Computed values

At the PET-OMat-S (machine-learned potential) level, In2Ga3Al3As8 (P3m1) (-0.8% biaxial strain in the (10-10) plane) shows a volume per atom of 24.8 Å³/atom.